Computed values

At the DFT (r2SCAN) level, LaGeSi (I4̄m2, no. 119) (remark: doubtful: it includes the strain energy of another functional's geometry) shows a formation energy of -0.71 eV per atom.
At the DFT (LDA) level, the gallium vanadium carbide GaVC₂ (P6₃mc, no. 186) (remark: doubtful: it includes the strain energy of another functional's geometry) shows a formation energy of 0.46 eV per atom.
According to DFT (LDA), 2H-lead iodide (P3̄m1, no. 164) has a calculated band gap of 2.00 eV. As measured, PbI2 (P-3m1) has a band gap of 2.32 eV (298 K, direct).
At the rVV10 level, a neutral Te interstitial (Teᵢ) in Hf₄TaS₆Te₄ (P3̄m1, no. 164) (45-atom cell, chemical potentials of the pure elements) shows a formation energy of 2.83 eV.
At the r2SCAN+rVV10 level, a sheet of VCrP2Se8 (C2) (1 layer) shows a largest spin moment on one atom of 2.884 μB.
According to DFT (LDA), the neutral K vacancy (V(K)) (12-fold site) in potassium niobium oxide K₃NbO₈ (I4̄2m, no. 121) (24 atoms/cell) has a net spin moment of the cell of 1 μB and a largest spin moment on one atom of 0.125 μB.
At the DFT (PBEsol) level, the neutral N vacancy (Vac(N)) (next to 3 Al) in aluminum vanadium nitride Al₃V₃N₈ (P6̄, no. 174) (28 atoms/cell) (remark: doubtful) shows a density of states within about 0.4 eV of the Fermi level of 0.210 states/eV per atom.
According to PBE+D3(BJ), a 2D form of CdI2-type platinum diselenide (4-layer-thick film) (remark: doubtful) has a work function of 4.69 eV.
At the DFT (PBE) level, the (110) surface of thortveitite (scandium disilicate) (C2/m, no. 12) (10.2 Å slab) shows an electron affinity of 3.11 eV.
According to DFT (PBEsol), InGaAl2P3As (Pm) has a density of 3.810 g/cm³, a mean distance to the nearest neighbour of 2.396 Å, a lattice constant a of 6.888 Å, a lattice constant b of 3.970 Å, a lattice constant c of 13.15 Å and a β of the conventional cell of 99.84 °.
According to DFT (PBEsol), Ga substituting for Sn (site 2 of 6) in Sn6C5Ge (P3m1) (1 in 18) has a density of states within about 0.4 eV of the Fermi level of 0.104 states/eV per atom.
According to DFT (PBEsol), Ta3Co3Ge2Si (P-62m) has a density of 12.22 g/cm³, a mean distance to the nearest neighbour of 2.437 Å, a lattice constant a of 6.188 Å, a lattice constant c of 3.661 Å and a mean distance from Ta to its 15 nearest neighbours of 2.872 Å.